crystal & case & theory & remark & peak cross-section of the O K-edge absorption (1st of 3 peaks) [Mb] & peak cross-section of the O K-edge absorption (2nd of 3 peaks) [Mb] & peak cross-section of the O K-edge absorption (3rd of 3 peaks) [Mb] \\
\hline
amorphous InGaZnO4 (cooled at 3 K/ps) & O atom (neighbours Ga at 1.83 Å (which has 4 O), Ga at 1.87 Å (5 O), In at 2.22 Å (5 O); 3.32 Å from the defect) at an O vacancy (charge 0; the missing O was bonded to 2 In and 1 Zn; nearest metals In at 1.8 Å, In at 1.9 Å, Zn at 2.0 Å, Ga at 3.0 Å and Zn at 3.4 Å), 1 eV broadening, energy scale calibrated to ZnO's measured peak & r²SCAN with half a core hole & not checked against measurements; a learned potential made the glass & 0.80 & 1.07 & 0.58 \\